formula  system  theory  energy of the triplet relative to the quintet [kJ/mol]
gaseous Fe(triaz)2  triaz: 1,3-diisopropyltriazenido  ωB97M(2)//PBE0-D3(BJ)  6.8
gaseous Fe(OAc)2  -  r2SCAN-D4//PBE0-D3(BJ)  27.0